We ran HSE on a carbon substitutional on oxygen (CO) in ferroelectric orthorhombic hafnium dioxide (charge -1, spin 1/2, on the O site with 4 Hf at a mean 2.18 Å, about C1 symmetry, nucleus: Hf with 6 O at 2.04 to 2.28 Å and 1 C at 2.19 Å, 2.19 Å from the atom with the most spin) (remark: the electron may be partly the host's own; the isotropic part lacks core polarization) and found that its ¹⁷⁷Hf principal hyperfine coupling constant (smallest in magnitude) is 52.4 MHz, its ¹⁷⁷Hf principal hyperfine coupling constant (middle by magnitude) is 55.4 MHz and its hafnium-177 hyperfine interaction tensor eigenvalue farthest from zero is 76.2 MHz.